DFT results

Within PET-OMat-S (machine-learned potential), L10 VRh is found to have a heat of formation of -0.36 eV atom⁻¹.

Within HSE06, BaAg4Sb2 [R-3m] is found to have a softest optical mode frequency at q = 0 (negative if unstable) of 39.59 1/cm.